Q: What does r2SCAN meta-GGA give for Au2Pd15La2 [R-3m]?
A: The density ρ is 11.41 g/cm^3, the E_hull (compound itself excluded from the hull) is 24 meV per atom, the cohesive energy of the solid is 4.39 eV per atom and the total DOS at the Fermi energy is 1.04 per eV per atom.

Task: estimate the r2SCAN meta-GGA result for BiLiS2 [Fd-3m].
Answer: density ρ 5.38 g/cm^3, E_hull (compound itself excluded from the hull) -4 meV per atom and cohesive energy of the solid 3.29 eV per atom

Q: What does r2SCAN+D4 give for Bi2NbHf [P4/nmm]?
A: The magnetic moment per atom is 0.0 μB per atom.

Task: estimate the HSE06 hybrid DFT result for TaTiAuBaO6 [F-43m].
Answer: ΔEf -2.5 eV per atom

Task: estimate the r2SCAN meta-GGA result for AlBe4Pt [P-6m2].
Answer: G 95 GPa and Young's modulus E 235 GPa

Task: estimate the r2SCAN meta-GGA result for Nb3GdO6 [P6322].
Answer: ΔEf -3.0 eV per atom

Task: estimate the r2SCAN meta-GGA result for Ni2LaB2C [I4/mmm].
Answer: magnetic moment per atom 0.0 μB per atom

Q: What does HSE06 hybrid DFT give for Tl3InSb2Te2Se4 [P2/m]?
A: The calculated band gap is 0.7 eV.